First-principles data

At the DFT-HSE06 level, antisite Te on the S sublattice in Ga2TeS2 (space group I4_1md) shows a trap depth Ec − Et (0/-2) of 0.25 eV.
According to r2SCAN+U, ilmenite-type manganese metagermanate(01-12) surface (terminated by O over O and Mn, from the bulk band edges) has a conduction band minimum below the vacuum level of 3.21 eV.
At the DFT-r2SCAN level, the (001) surface of Sc3S4 (space group C2/m) (ending in S over Sc) shows a work function φ of 4.12 eV.
According to DFT-r2SCAN, Na2SrMg(PO4)2(102) surface (space group C2/c) (terminated by Na (out of Na2SrMgO2) over O, O, O, P, NaSrMgO2 (out of Na2SrMgO2) and P) has an outward shift δz of outer Na atoms with respect to mid-slab of -0.34 angstrom.